DFT (r2SCAN) gives delafossite AgAlO2 in R-3m, no. 166 (uniaxially strained by -0.75% along [11-20]) an electron effective mass of 0.52 mₑ.

hybrid DFT (HSE06) gives BaSeCl in C2/m, no. 12 (using the BaSCl cell parameters) an electron effective mass of 0.85 mₑ.

DFT (PBEsol) predicts that LaPS in Pnma, no. 62 (uniaxially strained by +1.5% along [100]) (remark: doubtful: the gap is so narrow that the bands may be inverted) has an electron effective mass of 0.33 mₑ.

WC gives ZrO2 in P42/nmc, no. 137 (strained +1.5% in shear between [001] and [110]) an electron effective mass of 0.76 mₑ.

DFT (r2SCAN) gives Cs2MnF6 in P-3m1, no. 164 (biaxially strained by -2% in the (0001) plane) an electron effective mass of 4.87 mₑ.

HISS gives Al2CS in P-4m2, no. 115 an electron effective mass of 0.27 mₑ.

GLLB-SC predicts that AlGa2N3 in Cmc21, no. 36 (uniaxially strained by -3% along [001]) has an electron effective mass of 0.26 mₑ.

r2SCAN+rVV10 predicts that PbCO3 in Pmmn, no. 59 (under 2 GPa pressure) has an electron effective mass of 1.38 mₑ.

r2SCAN+rVV10 gives C9H5N in P-1 (remark: doubtful) an electron effective mass of 2.06 mₑ.

DFT (PBEsol) predicts that SrCd2F6 in C2/m, no. 12 has an electron effective mass of 0.57 mₑ.

optB86b-vdW predicts that C5FeO5 in C2/c, no. 15 (under 2 GPa pressure) has an electron effective mass of 4.00 mₑ.

DFT (r2SCAN) gives NaLi2Rh3S6 in R-3, no. 148 (remark: doubtful) an electron effective mass of 0.61 mₑ.

DFT (PBEsol) gives SrV2O6 in P-31m, no. 162 (remark: doubtful) an electron effective mass of 1.63 mₑ.

r2SCAN+D3(BJ) predicts that C6H12Bi2O8 in P-1 has an electron effective mass of 1.21 mₑ.

r2SCAN+D3(BJ) gives B5P2AsSb2 in Imm2 an electron effective mass of 0.37 mₑ.

DFT (PBEsol) predicts that CuAlSe2 in P42/m, no. 84 has an electron effective mass of 0.48 mₑ.

SCAN gives ordered Mg0.25Zn0.75S0.75Te0.25 in P3m1, no. 156 an electron effective mass of 0.20 mₑ.

hybrid DFT (HSE06) gives Sr2MgH6 in P-3m1 (+2% uniaxial strain along [11-20], other dimensions held) (remark: doubtful) an electron effective mass of 0.39 mₑ.

HSE06+D3(BJ) gives C6Cl4S4 in P21/c, no. 14 an electron effective mass of 1.34 mₑ.

DFT (PBEsol) predicts that Cs2MgI4 in P21/m, no. 11 has an electron effective mass of 0.32 mₑ.

DFT (PBEsol) predicts that CsSrBiBr6 in P-31c, no. 163 has an electron effective mass of 2.13 mₑ.

DFT (r2SCAN) predicts that Cs6TeSO8F2 in F-43m (+3% biaxial strain in the (111) plane, other dimensions held) has an electron effective mass of 0.89 mₑ.

DFT-LDA predicts that InO in Immm, no. 71 has an electron effective mass of 0.12 mₑ.

DFT (r2SCAN) predicts that BeZn4Se2Te3 in R3m, no. 160 has an electron effective mass of 0.15 mₑ.

rVV10 predicts that C10H9BrClNO2 in P21 (at 4 GPa) has an electron effective mass of 2.55 mₑ.

hybrid DFT (HSE06) gives Na2ZnBr4 in Cmmm, no. 65 (biaxially strained by -1% in the (001) plane) an electron effective mass of 0.38 mₑ.

mBEEF predicts that KAuCdTe2 in P2/c, no. 13 (remark: doubtful: it relaxed to a cell whose proportions differ from the given one's by over 8%) has an electron effective mass of 0.39 mₑ.

DFT (PBEsol) gives PbTiAs2O8 in C2/m, no. 12 (+4.5% biaxial strain in (010), no Poisson relaxation) (remark: doubtful) an electron effective mass of 1.14 mₑ.

DFT-LDA predicts that C2N2O in Pbca, no. 61 has an electron effective mass of 1.10 mₑ.

DFT (PBEsol) gives BaZrPbO5 in C2/c an electron effective mass of 0.35 mₑ.

HSE06+D3 predicts that β-acetonitrile (C2H3N) in Cmc21 has an electron effective mass of 1.25 mₑ.

DFT (r2SCAN) predicts that RbNiO6I in P312, no. 149 (remark: doubtful) has an electron effective mass of 3.23 mₑ.